Simulation summary

Within LAK on r²SCAN geometries, an In atom (bonded to 5 O; to 6 O without the defect; 2.58 Å from the defect) at an O vacancy (charge +2; the missing O was bonded to 3 In and 1 Zn; nearest metals In at 2.2 Å, Zn at 2.3 Å, In at 2.4 Å, In at 2.6 Å and Ga at 3.1 Å) in amorphous InGaZnO4 (remark: such values missed their lab check, which had only other elements; a learned potential made the glass) is found to have a ¹¹⁵In nuclear quadrupole coupling constant (C_Q) of 164 MHz.